Calculated properties

HSE gives F on O's site next to a vacancy of O in HfZrO4 (Pc) (an ordered alloy, in its lowest form at each charge) (remark: the supercell may bias an open shell's anisotropy; its two charges lie on unlike sites or axes; not checked against measurements) a (0/-3) charge transition level above the VBM at -1.5% hydrostatic volume change of 5.158 eV, a (0/-3) charge transition level above the VBM at +1.5% hydrostatic volume change of 5.068 eV, a CTL (0/-3) referenced to the valence band edge, -2% in-plane biaxial strain on (001) of 5.104 eV, a CTL (0/-3) referenced to the valence band edge, +2% in-plane biaxial strain on (001) of 5.107 eV, a thermodynamic transition level ε(0/-3) relative to the valence band maximum, uniaxial stress along [100] giving -1% strain of 5.077 eV and a thermodynamic transition level ε(0/-3) relative to the valence band maximum, uniaxial stress along [100] giving +1% strain of 5.140 eV.
HSE gives Co on Al's site in wurtzite AlN (P63mc) (in its lowest form at each charge) (remark: not checked against measurements) a (0/-1) charge transition level above the VBM at -1.5% hydrostatic volume change of 2.157 eV, a (0/-1) charge transition level above the VBM at +1.5% hydrostatic volume change of 2.065 eV, a CTL (0/-1) referenced to the valence band edge, -2% in-plane biaxial strain on (001) of 2.380 eV, a CTL (0/-1) referenced to the valence band edge, +2% in-plane biaxial strain on (001) of 1.823 eV, an ε(0/-1) − E<sub>VBM</sub> for the lowest-energy orientation under [100] uniaxial stress at -1% strain of 2.172 eV and an ε(0/-1) − E<sub>VBM</sub> for the lowest-energy orientation under [100] uniaxial stress at +1% strain of 2.062 eV.